When orthorhombic ordered WSTe₀.₅Se₀.₅ (#44) is calculated with rev-vdW-DF2, the energy of mixing from WSSe and WSTe in the P-6m2 structure is -1.716 meV/atom.